DFT results

diamond cubic Si in Fd-3m, interstitial H next to interstitial O, charge +1, Cs symmetry, local vibrational mode: the 2nd highest of 4, shared by the defect's O and H; PBEsol at r2SCAN's lattice; harmonic vibrational frequency (64-site supercell, single k-point) 1107 cm-1